DFT results

Formula	Space group	Case	Theory	Remark	ΔE$_f$ [eV atom⁻¹]
TiRh$_4$Al$_5$ intermetallic	P4/mmm	-	DFT (r2SCAN)	-	-1.02
Cs$_2$AgBiI$_5$Br	I4mm	-	PET-MAD-S 1.6 (machine-learned potential)	-	-1.20
Nb5Mo4Ru	P4/mmm	-	DFT-PBEsol	-	-0.16
Cs$_2$NbSeCl$_5$	I4mm	-	DFT (LDA)	doubtful: it includes the strain energy of another functional's geometry	-1.71
Sr2HfSe4	P21/m	-	BEEF-vdW	doubtful: it includes the strain energy of another functional's geometry	-1.69
K$_3$Mg$_2$ZnAs$_3$O$_{12}$	C2	-	DFT-PBEsol	-	-1.85
hafnium zirconium tin sulfide (HfZrSnS$_6$)	R3	ultrathin sheet, 1 layer thick	r2SCAN+D3(BJ)	-	-1.32
magnesium manganese selenide (MgMn$_5$Se$_6$)	P-62m	-	SevenNet-0 (machine-learned potential)	-	-0.49
CuCo$_2$Sn$_2$ intermetallic	Pmma	-	BLYP	doubtful: it includes the strain energy of another functional's geometry	0.24
ordered Sr$_{0.5}$Ca$_{0.5}$TiO$_3$	I-42m	-	DFT-PBEsol	-	-3.22
hafnium selenide (Hf$_2$Se$_3$)	R-3	-	DFT (LDA)	doubtful: it includes the strain energy of another functional's geometry	-1.30
Sr2AsBr	I41/amd	-	DFT (r2SCAN)	-	-1.89